Simulation summary

Formula & System & Theory & Ru-C bond length in the transition state (breaking bond) [Å] & Modulus of the imaginary harmonic frequency of the transition structure on a rigid slab [cm⁻¹] & q$_{ads}$(TS), net Bader charge [e] & Zero-point energy correction to the forward activation energy [eV] \\
\hline
reaction RuO(dmpd)* → RuO* + dmpd* on Ru(10-15) & dmpd: 2,4-dimethylpentadienyl & rev-vdW-DF2 & 3.02 & 97 & -1.03 & -0.03 \\